crystal; symmetry; theory; remark; ΔE_mix vs. P63/mmc CdO and P63/mmc ZnO [meV atom⁻¹]
ZnCdO2; P-6m2; RPA@r2SCAN; doubtful: the cell and its end members may not have kept one structure; 124.8